{"formula": "C2H7BaO8P", "sg": "P2_1/c", "xc": "r2SCAN+rVV10", "hole effective mass at 23° from [101] [m_0]": 3.0, "hole effective mass at 17° from [10−1] [m_0]": 7.8}